Simulation summary

With r²SCAN+U, we obtain for ZnNiTcO4 (P1) a DOS effective mass md* of the conduction band of 7.3 m_e, a conduction-band effective DOS at 300 K of 4.9e+20 cm^-3, a gap to the next-higher conduction band in the same spin channel of 0.09 eV, an effective mass of holes of 8.2 m_e, a hole density-of-states effective mass of 9.5 m_e and a NV (300 K) of 7.4e+20 cm^-3.
With r2SCAN, we obtain for Cs2HPO3 (Pnma) a DOS effective mass md* of the conduction band of 4.7 m_e, a conduction-band effective DOS at 300 K of 2.6e+20 cm^-3, an energy of the next conduction band above the lowest one of 0.00 eV, an effective mass of holes of 12 m_e, a hole density-of-states effective mass of 10 m_e and a NV (300 K) of 8.2e+20 cm^-3.
Calculations on V2OF5 (P1) with r²SCAN+U yield a DOS effective mass md* of the conduction band of 7.0 m_e, a conduction-band effective DOS at 300 K of 4.7e+20 cm^-3, a gap to the next-higher conduction band in the same spin channel of 0.13 eV, a spin splitting between the conduction band edges of 0.26 eV, an effective mass of holes of 14 m_e and a hole density-of-states effective mass of 15 m_e.
Calculations on wurtzstannite Cu2ZnSnS4 with r2SCAN yield a DOS effective mass md* of the conduction band of 0.13 m_e, a conduction-band effective DOS at 300 K of 1.2e+18 cm^-3, an energy of the next conduction band above the lowest one of 0.48 eV, an effective mass of holes of 0.88 m_e, a hole density-of-states effective mass of 1.2 m_e and a NV (300 K) of 3.3e+19 cm^-3.
Calculations on Zn3MnO4 (I-42m) with r²SCAN+U yield a DOS effective mass md* of the conduction band of 0.21 m_e, a conduction-band effective DOS at 300 K of 2.4e+18 cm^-3, a gap to the next-higher conduction band in the same spin channel of 3.61 eV, an effective mass of holes of 2.1 m_e, a hole density-of-states effective mass of 4.5 m_e and a NV (300 K) of 2.4e+20 cm^-3.
With r2SCAN, we obtain for TlHgIrF6 (P-31c) a DOS effective mass md* of the conduction band of 1.8 m_e, a conduction-band effective DOS at 300 K of 6.1e+19 cm^-3, an energy of the next conduction band above the lowest one of 0.14 eV, an effective mass of holes of 7.5 m_e, a hole density-of-states effective mass of 8.0 m_e and a NV (300 K) of 5.7e+20 cm^-3.
With r²SCAN+rVV10, we obtain for Zn2P2S6 (R-3) a DOS effective mass md* of the conduction band of 0.42 m_e, a conduction-band effective DOS at 300 K of 6.8e+18 cm^-3, an energy of the next conduction band above the lowest one of 1.07 eV, an effective mass of holes of 0.81 m_e, a hole density-of-states effective mass of 3.7 m_e and a NV (300 K) of 1.8e+20 cm^-3.
Calculations on KSbSeS (P-1) with r²SCAN+rVV10 yield a DOS effective mass md* of the conduction band of 1.4 m_e, a conduction-band effective DOS at 300 K of 4.1e+19 cm^-3, an energy of the next conduction band above the lowest one of 0.13 eV, an effective mass of holes of 1.0 m_e, a hole density-of-states effective mass of 1.1 m_e and a NV (300 K) of 2.9e+19 cm^-3.